DFT results

When NaIn5Se8 in P-42m is calculated with r2SCAN+rVV10, the field gradient Vzz (Na) is -0.65 ×10²¹ V/m², the field gradient's asymmetry (Na) is 0.00, the quadrupole coupling size (Na) is 1.64 MHz and the highest NQR line (Na) is 0.818 MHz.
When cubic Laves phase GdIr2 is calculated with DFT (r2SCAN), the field gradient Vzz (Gd) is 0.00 ×10²¹ V/m².
When La3Ga2Al3 in Cmcm is calculated with DFT (r2SCAN), the field gradient Vzz (Ga) is -2.15 ×10²¹ V/m², the field gradient's asymmetry (Ga) is 0.98, the quadrupole coupling size (Ga) is 8.91 MHz and the highest NQR line (Ga) is 5.12 MHz.
When CaZnOS in Pca21 is calculated with DFT (r2SCAN), the field gradient Vzz (S) is 3.91 ×10²¹ V/m², the field gradient's asymmetry (S) is 0.37, the quadrupole coupling size (S) is 6.57 MHz and the highest NQR line (S) is 3.36 MHz.